First-principles data

We ran DFT (r2SCAN) on antifluorite Mg2C and found that its theoretical density is 2.53 g/cc, its energy relative to competing phases is 161 meV atom⁻¹ and its atomization energy per atom is 3.52 eV atom⁻¹. When it is measured, the density is 2.503 g/cm³ (cubic).